tetragonal Mg3Sn5O8 (P4mm, #99)
functional: r2SCAN+rVV10
unit-cell parameter a: 5.459 Å
unit cell dimension c: 8.896 Å

tetragonal WPd5Cu4 (P4/mmm, #123), neutral antisite tungsten on the copper sublattice (WCu) (site 1 of 2), 40-atom cell, μ_i = μ_i(pure element)
functional: DFT (r2SCAN)
formation enthalpy: 0.90 eV

monoclinic Au2Ga5(0 0 1) (C2/c, #15), 7.4 Å thin film
functional: hybrid DFT (HSE06)
electron work function: 4.36 eV

tetragonal TiTe4(1 1 0) (P4/mcc, #124), 18.2 Å thin film
functional: mBEEF
electron work function: 4.66 eV

rhombohedral NaYTl2Cl6(11-20) (R-3, #148), 11.3 Å thin film
functional: hybrid DFT (HSE06)
computed direct gap E_g,dir: 4.804 eV

Zn4Te3Se (R-3m)
functional: HSE06+D3
directional harmonic mean hole mass ⟨1/m_h*⟩⁻¹: 0.351 m₀
E_mix (ref. ZnTe and ZnSe, both R-3m): 7.295 meV atom⁻¹

orthorhombic ordered SnS0.5Te0.5(0 1 0) (Pmc2_1, #26), 4.6 Å thin film
functional: HISS
electron affinity (EA): 3.80 eV

hexagonal Ta4NbVN6 (P-6, #174), neutral vacant tantalum site (Va_Ta) (site 1 of 3), 36-atom cell, μ_i = μ_i(pure element)
functional: DFT (PBEsol)
formation enthalpy: 4.85 eV

tetragonal TiNi4(1 1 0) (I4/m, #87), 7.9 Å thin film
functional: DFT (r2SCAN)
average DOS within approximately ±0.2 eV of the Fermi level: 0.969 states/eV per atom

monoclinic HgSnS(0 1 0) (P2_1/m, #11), 6.0 Å thin film
functional: HSEsol
computed direct gap E_g,dir: 1.428 eV

trigonal Ti4Nb3Pt2(10-10) (P-3m1, #164), 7.7 Å thin film
functional: DFT (LDA)
average DOS within approximately ±0.2 eV of the Fermi level: 1.012 states/eV per atom

1T-TiTe2 (P-3m1)
functional: HSEsol
average DOS within approximately ±0.4 eV of the Fermi level: 0.334 states/eV per atom